Compound; Symmetry; Case; Functional; Remark; Result
second transition state in the aqueous oxidation of the Si-Si bond of SiH(OH)2-SiH3 (a cluster model of silicon) by H2O2 with HF; -; "3 further explicit waters, etchant at 1 mol/L, its parts already together, multistep oxidation; at this point: Si-O forms, Si-Si breaks, O-O breaks and 2 H transfers"; B3LYP-D4/C-PCM; -; "distance between the central Si and the leaving Si 2.462 Å; modulus of the imaginary frequency ω_i 390 cm^-1"
Si(100)-(2×1), with one OH and one H on each dimer, and every OH on the same side of the row; -; "O atom (in a molecule with no bond to the surface; bonded to H and C; donating an H bond to O) of intact adsorbed CF3COOH, coverage 0.85 per nm²"; r2SCAN on r2SCAN+rVV10 geometries; "the surface is metastable, as it has a lower form; at best metastable, as a reacted form is lower"; initial-state Bader charge of O (no core hole) -1.24 e
molybdenum; Im-3m, no. 229; ordered alloy with Pt on 1 of 16 Mo sites, neutral Mo15Pt cell of symmetry Pm-3m, in tension along [100], other stresses relaxed; DFT (r2SCAN); -; "strain perpendicular to both the pulling direction and [010] at 12.5% axial extension -3.9 %; strain perpendicular to both the pulling direction and [010] at 15% axial extension -4.9 %"
β-Si3N4(0001) with 6.0 NH2 and 6.0 NH per nm²; -; "band of the C-C stretch of CH bonded to two C and Ru (mixed with the bend of CH bonded to two C and Ru; 2 modes per cell) at the reacting site after the step N-H* + Ru(EtCp)(dmpd) → N-Ru(EtCp)* + Hdmpd (dmpd = 2,4-dimethylpentadienyl), 1.5 nm² cell"; DFT (PBEsol); "not checked against measurements; the product may have lower forms"; out-of-plane IR intensity per cell 1.0 km/mol
Ni(s) formation from Ni(CH2CHCH2)2(g) and 12 O3(g) with 6 CO2(g), 5 H2(g) and 12 O2(g) as by-products; -; -; r2SCAN+rVV10//rev-vdW-DF2; this method missed its lab check, putting depositions too far uphill; "electronic reaction energy ΔE_r -45.59 eV; reaction free energy ΔG(T = 200 °C, p_i = 1 bar for each gas) -52.43 eV; reaction free energy ΔG(T = 300 °C, p_i = 1 bar for each gas) -53.74 eV; reaction free energy ΔG(T = 400 °C, p_i = 1 bar for each gas) -55.03 eV"
dissociation of adsorbed CH3NC(CH3)NCH2 into adsorbed CH3NC(CH3)NCH and H on the Co/Si-terminated CoSi2(110) surface; -; -; harmonic transition-state theory on RPBE//rev-vdW-DF2; -; "log10 of the rate constant of the forward reaction in s⁻¹ at 200 °C 3.7; log10 of the rate constant of the forward reaction in s⁻¹ at 300 °C 5.4; log10 of the rate constant of the forward reaction in s⁻¹ at 400 °C 6.6; log10 of the backward rate constant in site⁻¹ s⁻¹ at 300 °C and unit coverages 10.7; log10 of the reactive sticking probability at 300 °C 0.0"
gaseous MnH(CO)3; -; name: tricarbonylhydridomanganese; binary-encounter-Bethe (BEB) theory on Hartree-Fock orbitals with an ωB97M-V threshold; "not checked against measurements; a ground state's spin is unsure"; "total electron-impact ionization cross section at 8 eV 0.0837 Å²; total electron-impact ionization cross section at 10 eV 0.381 Å²; total electron-impact ionization cross section at 12 eV 0.762 Å²; total electron-impact ionization cross section at 15 eV 1.43 Å²"
gaseous Hf(CF3)(NMe2)3; -; name: tris(dimethylamido)(trifluoromethyl)hafnium; PBE0-D3(BJ)//ωB97X-D3(BJ); "not checked against measurements; the ion is at best metastable; a dipole-bound anion wouldn't show in this basis"; electron affinity E(optimized neutral) − E(optimized anion) -0.18 eV
ligand-exchange intermediate for Ni(C2H5)Cl(g) + Zn(C2H5)2(g) → Ni(C2H5)2(g) + Zn(C2H5)Cl(g); -; singlet, with both the old and the new bonds; r2SCAN-D4//ωB97X-D3(BJ); not checked against measurements; ΔH(298 K) relative to separated reactants -146.8 kJ mol⁻¹
heavily doped InSb (F-43m) with 3.12% substitution of Sb by Sn ([Sn] = 4.5×10²⁰ cm⁻³); -; periodic array of neutral dopants, at the undoped r2SCAN+rVV10 lattice, no spin-orbit coupling; HSE06 on r2SCAN geometries; not checked against measurements; "free holes per dopant 1; calculated undoped band-gap energy E_g0 0.317 eV"
reaction AlH3(N(CH3)3)* → AlH3* + N(CH3)3* on Al/Ni-terminated NiAl(110) precovered with 2.4 dmap per nm²; -; 1.64 nm² cell, dmap: 1-dimethylamino-2-propoxide; harmonic transition-state theory on optB88-vdW//rev-vdW-DF2; "the same calculation in rev-vdW-DF2 missed its lab check on clean surfaces' barriers; the layer has a lower arrangement that the search missed; the barrier may be far too high, as the path may not begin at the reactant's lowest pose; may be too fast, as any rise to the separated fragments isn't counted"; "log10 of the rate constant of the forward reaction in s⁻¹ at 200 °C 2.5; log10 of the rate constant of the forward reaction in s⁻¹ at 300 °C 4.3; log10 of the rate constant of the forward reaction in s⁻¹ at 400 °C 5.6"
amorphous Ga-Zn-O with Ga:Zn = 2:1; -; Zn atom (bonded to 4 O at 1.93 to 1.98 Å), defect-free, quenched sample 6; r2SCAN with semicore states; "such values missed their lab check; a learned potential made the glass"; ⁶⁷Zn NQCC (C_Q) -17.0 MHz
amorphous In-Zn-O with In:Zn = 1:2; -; "O atom (bonded to 1 In and 2 Zn; to 1 In and 3 Zn without the defect; 2.41 Å from the defect) at an O vacancy (charge +2; the missing O was bonded to 2 In and 1 Zn; nearest metals In at 2.1 Å, Zn at 2.2 Å, In at 2.3 Å, Zn at 2.6 Å and Zn at 3.2 Å)"; DFT (r2SCAN); "not checked against measurements; a learned potential made the glass; without the cell's charged background, about 0.2 eV higher per unit of positive charge; with the core hole its sign may differ"; "O 1s binding energy shift in the initial-state approximation, relative to the O mean in the pristine film 0.28 eV; initial-state chemical shift of the O 1s XPS binding energy from the same atom's defect-free value 0.10 eV"
solid Cr(C5H7O3)3 (C5H7O3 has SMILES COC(=O)C=C(C)[O-]); -; molecular crystal, space group P-1, 2 formula units per primitive cell, hypothetical packing copied from the Al analogue; r2SCAN+rVV10//rev-vdW-DF2; "the same calculation in rev-vdW-DF2 missed its lab check on differences between like compounds; melting and decomposition are ignored; a very soft mode may overstate the entropy and pressure"; "common logarithm of the equilibrium vapor pressure in Pa at 25 °C -5.1; common logarithm of the equilibrium vapor pressure in Pa at 75 °C -1.4; common logarithm of the equilibrium vapor pressure in Pa at 125 °C 1.3; common logarithm of the equilibrium vapor pressure in Pa at 175 °C 3.4; T_subl at p_sat = 1 Torr 416 K"
ionization equilibrium [Fe(C5H7O2)(H2O)4]⁺ ⇌ H⁺ + [Fe(C5H7O2)(OH)(H2O)2] + H2O in aqueous media; -; ligand, in any protonation state: acetylacetonate; ωB97M-V/SMD//B3LYP-D4 with no outer waters and a literature proton hydration energy; "this method missed its lab check; the method's mean absolute error on like measurements is 4.1 log units"; "−log K_a at 25 °C 9.6; ΔG°_rxn(25 °C) 54.9 kJ mol⁻¹"
clean GaAs(110) surface; -; "C atom (bonded to 3 H and Pt; C-Pt 2.06 Å; one of 2 alike) of intact adsorbed Pt(MeCp)Me3, coverage 0.74 per nm²"; r2SCAN ΔSCF on r2SCAN+rVV10 geometries; "not checked against measurements; partly dissociated, with a bond stretched by over 18%"; initial-state part of the C 1s shift (relative to C bonded to 3 H and Pt in gaseous Pt(MeCp)Me3) 0.71 eV